Computed values

Task: estimate the SevenNet-l3i5 (machine-learned potential) result for Ga4AsSb3 [Amm2].
Answer: volume 27.9 Å³/atom